DFT results

At the MS2 level, Sc2In3AlN6 (Amm2) (remark: doubtful: it includes the strain energy of another functional's geometry) shows a formation enthalpy of -0.7 eV atom⁻¹.
According to MACE-MPA-0+D3(BJ) (machine-learned potential), HfZrTi2O8 (Pm) (-1% biaxial strain in the (001) plane) has a volume of 12 Å3/atom.
According to PBEsol, ordered PbGe0.25Sn0.75 (No. 3) (uniaxially strained by +2% along [001]) has a mean density of states in a window of roughly ±0.2 eV centred on EF of 0.180 states/eV per atom, a strain energy of 1.499 meV per atom and a tension-positive uniaxial stress of 0.634 GPa.
According to PBEsol, Ta2V3C5 (No. 187) (in the unit cell of Ta2Nb3C5) has a mean density of states in a window of roughly ±0.2 eV centred on EF of 0.780 states/eV per atom, a spin polarization P close to the Fermi level of 1.14 % and a highest spin magnetic moment among all atomic sites of 0.625 μ_B.